Computed values

formula  system  method  remark  ideal tensile strength (the highest normal stress) [GPa]
defect-free fcc Cu  0 K tension perpendicular to (221), fixed in-plane lattice, zero shear, smallest oriented cell, no slip possible  GGA-PBEsol  not checked against measurements  24.2